Compound, Space group, Theory, Result
Ba₂Mg₆Si₃, "P-62m, no. 189", r²SCAN, unscreened plasma energy of free electrons 2.12 eV; least unscreened plasma energy over polarisations 1.61 eV; lowest plasmon 11.33 eV; sunlight absorbed by an opaque piece 52 %; daylight through a 10 nm film 20 %; width of hyperbolic range 0.00 eV
LaPtGeO, "P4/nmm, no. 129", r²SCAN, unscreened plasma energy of free electrons 4.22 eV; least unscreened plasma energy over polarisations 0.41 eV; lowest plasmon 14.06 eV; interband onset 0.30 eV; sunlight absorbed by an opaque piece 55 %; daylight through a 10 nm film 45 %
NiPd₃Ga₄, "R3, no. 146", r²SCAN, unscreened plasma energy of free electrons 4.18 eV; least unscreened plasma energy over polarisations 4.11 eV; lowest plasmon 17.40 eV; sunlight absorbed by an opaque piece 42 %; daylight through a 10 nm film 19 %; width of hyperbolic range 0.00 eV
Ni6IrZn5, Immm, r²SCAN, unscreened plasma energy of free electrons 3.28 eV; least unscreened plasma energy over polarisations 3.06 eV; lowest plasmon 13.30 eV; plasmonic quality −ε1/ε2 at 633 nm 0.59; sunlight absorbed by an opaque piece 34 %; daylight through a 10 nm film 25 %
NbPt₈Al₂, "C2/m, no. 12", r²SCAN, unscreened plasma energy of free electrons 2.99 eV; least unscreened plasma energy over polarisations 2.46 eV; sunlight absorbed by an opaque piece 40 %; daylight through a 10 nm film 13 %; width of hyperbolic range 0.00 eV; mean interband ε2 from 800 to 2500 nm 42
Sc₂Pd₆B, "R-3m, no. 166", r²SCAN, unscreened plasma energy of free electrons 3.08 eV; least unscreened plasma energy over polarisations 2.66 eV; lowest plasmon 9.73 eV; sunlight absorbed by an opaque piece 45 %; daylight through a 10 nm film 13 %; width of hyperbolic range 0.00 eV
Er₃Ni₇B₂, "P6₃/mmc, no. 194", r²SCAN, unscreened plasma energy of free electrons 2.77 eV; least unscreened plasma energy over polarisations 2.45 eV; lowest plasmon 10.94 eV; plasmonic quality −ε1/ε2 at 633 nm 0.20; sunlight absorbed by an opaque piece 40 %; daylight through a 10 nm film 23 %
Hf₂CSb, "R-3m, no. 166", r²SCAN, unscreened plasma energy of free electrons 5.01 eV; least unscreened plasma energy over polarisations 2.90 eV; lowest plasmon 18.80 eV; sunlight absorbed by an opaque piece 42 %; daylight through a 10 nm film 32 %; width of hyperbolic range 0.00 eV
CaCu₂P₄, "Fddd, no. 70", r²SCAN, unscreened plasma energy of free electrons 1.55 eV; least unscreened plasma energy over polarisations 1.40 eV; lowest plasmon 17.49 eV; sunlight absorbed by an opaque piece 62 %; daylight through a 10 nm film 32 %; width of hyperbolic range 0.00 eV
Pt₆AuZn₅, "Immm, no. 71", r²SCAN, unscreened plasma energy of free electrons 6.32 eV; least unscreened plasma energy over polarisations 5.63 eV; plasmonic quality −ε1/ε2 at 633 nm 0.27; sunlight absorbed by an opaque piece 35 %; daylight through a 10 nm film 27 %; width of hyperbolic range 0.00 eV
Nb₆MnAl₂, "P-62m, no. 189", r²SCAN, unscreened plasma energy of free electrons 3.75 eV; least unscreened plasma energy over polarisations 2.33 eV; lowest plasmon 19.36 eV; sunlight absorbed by an opaque piece 40 %; daylight through a 10 nm film 17 %; width of hyperbolic range 0.00 eV
Ta₄C₂PS, "P-6m2, no. 187", r²SCAN, unscreened plasma energy of free electrons 5.03 eV; least unscreened plasma energy over polarisations 3.48 eV; lowest plasmon 22.93 eV; plasmonic quality −ε1/ε2 at 633 nm 0.45; sunlight absorbed by an opaque piece 38 %; daylight through a 10 nm film 30 %
CaY2S3, P-3m1, r²SCAN, unscreened plasma energy of free electrons 3.51 eV; least unscreened plasma energy over polarisations 1.77 eV; lowest plasmon 2.57 eV; width of clear window above plasmon 1.23 eV; plasmonic quality −ε1/ε2 at 633 nm 1.5; sunlight absorbed by an opaque piece 39 %
Y₃Rh₉Sn₃Si₂, "P-62m, no. 189", r²SCAN, unscreened plasma energy of free electrons 2.42 eV; least unscreened plasma energy over polarisations 1.37 eV; lowest plasmon 18.33 eV; sunlight absorbed by an opaque piece 44 %; daylight through a 10 nm film 26 %; width of hyperbolic range 0.00 eV
NbRuAs, P-62m, r²SCAN, unscreened plasma energy of free electrons 1.93 eV; least unscreened plasma energy over polarisations 1.84 eV; lowest plasmon 22.40 eV; sunlight absorbed by an opaque piece 42 %; daylight through a 10 nm film 16 %; width of hyperbolic range 0.00 eV
Y3Au2Ga, P4/mmm, r²SCAN, unscreened plasma energy of free electrons 4.24 eV; least unscreened plasma energy over polarisations 3.83 eV; lowest plasmon 12.49 eV; plasmonic quality −ε1/ε2 at 633 nm 0.23; sunlight absorbed by an opaque piece 41 %; daylight through a 10 nm film 31 %
β-Ta2H, C222, r²SCAN, unscreened plasma energy of free electrons 5.95 eV; least unscreened plasma energy over polarisations 5.79 eV; lowest plasmon 22.05 eV; sunlight absorbed by an opaque piece 44 %; daylight through a 10 nm film 24 %; width of hyperbolic range 0.00 eV
In₂Sn₅, "Immm, no. 71", r²SCAN, unscreened plasma energy of free electrons 7.83 eV; least unscreened plasma energy over polarisations 6.60 eV; lowest plasmon 12.69 eV; plasmonic quality −ε1/ε2 at 633 nm 1.5; sunlight absorbed by an opaque piece 14 %; daylight through a 10 nm film 12 %
Mg₄NiZn, "I4/mcm, no. 140", r²SCAN, unscreened plasma energy of free electrons 6.24 eV; least unscreened plasma energy over polarisations 5.52 eV; lowest plasmon 11.73 eV; plasmonic quality −ε1/ε2 at 633 nm 0.79; sunlight absorbed by an opaque piece 24 %; daylight through a 10 nm film 20 %
HfPdCu, "P4/nmm, no. 129", r²SCAN, unscreened plasma energy of free electrons 4.25 eV; least unscreened plasma energy over polarisations 3.64 eV; lowest plasmon 11.68 eV; sunlight absorbed by an opaque piece 52 %; daylight through a 10 nm film 28 %; width of hyperbolic range 0.00 eV
ordered Hf₀.₅Ti₀.₅N, "R-3m, no. 166", r²SCAN, unscreened plasma energy of free electrons 7.12 eV; least unscreened plasma energy over polarisations 6.43 eV; lowest plasmon 15.43 eV; plasmonic quality −ε1/ε2 at 633 nm 3.1; sunlight absorbed by an opaque piece 21 %; daylight through a 10 nm film 62 %
Sc2FeB6, Pbam, r²SCAN, unscreened plasma energy of free electrons 1.92 eV; least unscreened plasma energy over polarisations 1.64 eV; lowest plasmon 21.74 eV; sunlight absorbed by an opaque piece 51 %; daylight through a 10 nm film 24 %; width of hyperbolic range 0.00 eV
Hf3Co2Zn3, P-62m, r²SCAN, unscreened plasma energy of free electrons 3.36 eV; least unscreened plasma energy over polarisations 3.02 eV; lowest plasmon 15.85 eV; sunlight absorbed by an opaque piece 41 %; daylight through a 10 nm film 22 %; width of hyperbolic range 0.00 eV
Pd₅Pt₂Al, "Pbam, no. 55", r²SCAN, unscreened plasma energy of free electrons 4.25 eV; least unscreened plasma energy over polarisations 3.64 eV; plasmonic quality −ε1/ε2 at 633 nm 0.77; sunlight absorbed by an opaque piece 27 %; daylight through a 10 nm film 22 %; width of hyperbolic range 0.00 eV
YPd4Au3O12, Im-3, r²SCAN, unscreened plasma energy of free electrons 3.38 eV; sunlight absorbed by an opaque piece 60 %; daylight through a 10 nm film 44 %; mean interband ε2 from 800 to 2500 nm 7.6
Ba₂MgAg₇, "P-4m2, no. 115", r²SCAN, unscreened plasma energy of free electrons 4.40 eV; least unscreened plasma energy over polarisations 3.96 eV; lowest plasmon 7.71 eV; plasmonic quality −ε1/ε2 at 633 nm 1.0; sunlight absorbed by an opaque piece 30 %; daylight through a 10 nm film 37 %
HfNi₇As₂, "I4/mmm, no. 139", r²SCAN, unscreened plasma energy of free electrons 3.38 eV; least unscreened plasma energy over polarisations 2.94 eV; lowest plasmon 17.58 eV; plasmonic quality −ε1/ε2 at 633 nm 0.20; sunlight absorbed by an opaque piece 41 %; daylight through a 10 nm film 20 %
ordered Ta₀.₂Nb₀.₈Mn, "P4/mmm, no. 123", r²SCAN, unscreened plasma energy of free electrons 4.87 eV; least unscreened plasma energy over polarisations 4.57 eV; lowest plasmon 10.98 eV; sunlight absorbed by an opaque piece 41 %; daylight through a 10 nm film 9 %; width of hyperbolic range 0.00 eV
Pt₇AlSi₂, "I4/mmm, no. 139", r²SCAN, unscreened plasma energy of free electrons 4.14 eV; least unscreened plasma energy over polarisations 3.98 eV; lowest plasmon 19.72 eV; plasmonic quality −ε1/ε2 at 633 nm 0.01; sunlight absorbed by an opaque piece 39 %; daylight through a 10 nm film 17 %
ScPtCuSn, F-43m, r²SCAN, unscreened plasma energy of free electrons 3.88 eV; lowest plasmon 13.96 eV; plasmonic quality −ε1/ε2 at 633 nm 0.50; sunlight absorbed by an opaque piece 45 %; daylight through a 10 nm film 28 %; mean interband ε2 from 800 to 2500 nm 19
Pd₅TlSb, "P4/mmm, no. 123", r²SCAN, unscreened plasma energy of free electrons 3.23 eV; least unscreened plasma energy over polarisations 3.04 eV; plasmonic quality −ε1/ε2 at 633 nm 0.63; sunlight absorbed by an opaque piece 34 %; daylight through a 10 nm film 23 %; width of hyperbolic range 0.00 eV
Zr₂PtP, "P2₁/m, no. 11", r²SCAN, unscreened plasma energy of free electrons 3.00 eV; least unscreened plasma energy over polarisations 2.04 eV; lowest plasmon 17.40 eV; sunlight absorbed by an opaque piece 49 %; daylight through a 10 nm film 29 %; width of hyperbolic range 0.00 eV